DFT results

Crystal; Space group; System; Method; Remark; Surface energy [J/m²]; expt.
HfZr2CN2; Imm2; (010) facet, 9.1 Å thick layer; GGA-PBEsol; -; 1.66; -
Al2PAs; P3m1; (11-20) surface, 7.9 Å film; vdW-DF-C09; doubtful: it includes the strain energy of another functional's geometry; 0.97; -
GeSiO4; P2_1/c; (001) facet, 9.3 Å thick layer; DFT-LDA; -; 2.20; -
FeB-type TiSi; Pnma; (100) surface, 16.3 Å film; GGA-PBEsol; doubtful: it includes the strain energy of another functional's geometry; 2.57; -
HfMoN2O2; C2/m; (110) facet, 7.5 Å thick layer; r2SCAN meta-GGA; doubtful: the cells may differ in a second way, such as a distortion that only some of them made, so their differences needn't come from the stated change; 0.45; -
KNaI2; R-3m; (11-20) facet, 4.7 Å thick layer; PBE+D4; doubtful: it includes the strain energy of another functional's geometry; 0.20; -
dhcp Pd; -; (10-10) facet, 9.5 Å thick layer; rSCAN; doubtful: it includes the strain energy of another functional's geometry; 1.58; Pd (fcc, Fm-3m): mean surface energy = 2.1 J/m²
WC-type ZrS; -; (11-20) facet, 5.2 Å thick layer; GGA-PBE; -; 1.55; -